Computed values

At the r2SCAN meta-GGA level, Fe$_{2}$Co$_{4}$Ge$_{2}$C [I4/mmm] shows a volume of 11 Å³ per atom.